DFT results

In4AlP3As2 in Cm, Se substituting for As, 1 in 6; DFT (PBEsol); substitution energy 0.19 eV
ordered VMoGe₁.₅Si₂.₅ in Amm2, W_V (next to 3 Ge and 7 Si), 1/6 substitution; PET-OMat-S (machine-learned potential); substitution energy 0.27 eV
Ba2MgAl2As4 in P-1, Ag substituting for Mg, 1 in 4; PBEsol+D3(BJ) (remark: doubtful: it includes the strain energy of another functional's geometry); substitution energy 1.81 eV
Ti₃Ru₄Al in Pmmm, Pt_Ru (next to 4 Al and 4 Ti), 1/16 substitution; PET-OMat-S (machine-learned potential); substitution energy -0.80 eV
ordered Ge₀.₅Si₀.₅O₂ in Pmmm, F_O (next to 3 Ge), 1/32 substitution; hybrid DFT (HSE06) (remark: doubtful: it includes the strain energy of another functional's geometry); substitution energy 3.30 eV
TaPd₂ in Immm, Si_Pd, 1/18 substitution; DFT (PBEsol); substitution energy 0.09 eV
RhCo3Al4 in P4/mmm, Ru substituting for Rh, 1 in 4; DFT (r2SCAN); substitution energy 0.60 eV
Sc2CdSe4 in I41/amd, Pb substituting for Sc, 1 in 8; hybrid DFT (HSE06); substitution energy 4.69 eV
ZnIn₇ in Fm3̄m, Ni_Zn, 1/4 substitution; MACE-MPA-0 (machine-learned potential); substitution energy 0.80 eV
Ti₄RuNi₃ in P4/mmm, Co_Ru, 1/4 substitution; DFT (r2SCAN); substitution energy 0.96 eV
ZnHfN₂ in P3m1, Ge_N (6-fold site), 1/18 substitution; DFT (LDA) (remark: doubtful: it includes the strain energy of another functional's geometry); substitution energy 5.38 eV
Cd3STe2 in Imm2, Cl substituting for S, 1 in 5; SevenNet-0 (machine-learned potential); substitution energy -0.61 eV
Ag3BiSe4 in Pmn21, As substituting for Se (site 1 of 3), 1 in 16; DFT (LDA) (remark: doubtful: it includes the strain energy of another functional's geometry); substitution energy 0.60 eV
V3S4 in P63/m, Cl substituting for S (4-fold site), 1 in 16; DFT (PBEsol); substitution energy 0.41 eV
AlSiP in P3m1, In_Al (next to 3 P and 1 Si), 1/18 substitution; DFT (LDA) (remark: doubtful: it includes the strain energy of another functional's geometry); substitution energy 0.76 eV
TiPtS₂Se₂ in Pm, Te_Se (next to 1 Pt and 2 Ti), 1/8 substitution; optB88-vdW (remark: doubtful: it includes the strain energy of another functional's geometry); substitution energy 0.43 eV
Zn₂PBr in P4̄m2, Se_Br, 1/8 substitution; r²SCAN+D4; substitution energy 1.13 eV
Ba₂SrGa in P4/mmm, La_Ba, 1/16 substitution; BEEF-vdW (remark: doubtful: it includes the strain energy of another functional's geometry); substitution energy 0.16 eV
In₃Al₃PAs₅ in P1, N_P, 1/4 substitution; DFT (PBEsol); substitution energy 0.63 eV
Pt3B in P2221, Al substituting for B, 1 in 8; vdW-DF2 (remark: doubtful: it includes the strain energy of another functional's geometry); substitution energy -0.90 eV
Cd₂HgSe₂Te in Imm2, Bi_Te, 1/5 substitution; BEEF-vdW (remark: doubtful: it includes the strain energy of another functional's geometry); substitution energy 1.58 eV
MgIr₂Sn₂ in P2/c, Sb_Sn (4-fold site), 1/12 substitution; rMS-RPBEl (remark: doubtful: it includes the strain energy of another functional's geometry); substitution energy 0.14 eV
fluorite-type PtSn₂ in Fm3̄m, Ti_Sn, 1/16 substitution; DFT (r2SCAN) (remark: doubtful); substitution energy -1.05 eV
In2Ga2BAs5 in Cm, N substituting for As (site 2 of 5), 1 in 15; DFT (r2SCAN); substitution energy 0.91 eV
Sc₆Ga₂N in Fm3̄m, Cd_Ga, 1/8 substitution; DFT (r2SCAN); substitution energy 0.68 eV
cubic perovskite KTaO₃, Al_Ta, 1/8 substitution; DFT (PBEsol) (remark: doubtful); substitution energy 5.26 eV
ordered Sn₀.₀₆₂₅Ge₀.₇₅Si₀.₁₈₇₅ in P3m1, Al_Si (site 2 of 3), 1/9 substitution; SevenNet-l3i5 (machine-learned potential); substitution energy 0.05 eV
ordered CuGa₀.₅Al₀.₅O₂ in Imm2, Pb_Cu (site 2 of 3), 1/8 substitution; MACE-MPA-0 (machine-learned potential); substitution energy 1.36 eV
Rb₂KAu₃Bi₂ in R3̄m, Se_Bi, 1/8 substitution; DFT (LDA) (remark: doubtful); substitution energy -0.60 eV
Ag3PS4 in Pmn21, Ga substituting for Ag (site 1 of 2), 1 in 12; DFT (r2SCAN); substitution energy 0.40 eV
Mg₂MoPd₉ in P4/mmm, Zn_Mg, 1/8 substitution; DFT (PBEsol); substitution energy 0.59 eV
SnSe in I4/mmm, S_Se, 1/18 substitution; DFT (r2SCAN); substitution energy -0.02 eV